Computed values

Within transition-state theory on HSE06-D3(BJ)//r2SCAN+rVV10, the reaction SiH2(g) → SiH2* (addition to dangling bonds; the Si atom bridges the two sites) at neighbouring atoms of two dimers in one row (bare Si and bare Si) on adsorbate-free Si(001)-(2×1) (2.36 nm² supercell) (remark: r2SCAN+rVV10 missed its lab check on barriers; a lower path may exist; a state with two lone dangling bonds may have a lower, spin-polarized form) is found to have a log10 k (s⁻¹) for barrier crossing from the adsorbed state, 400 °C of 4.4, a log10 k (s⁻¹) for barrier crossing from the adsorbed state, 600 °C of 6.3, a log10 k (s⁻¹) for barrier crossing from the adsorbed state, 800 °C of 7.6 and a log10 k (s⁻¹) for barrier crossing from the adsorbed state, 1000 °C of 8.4.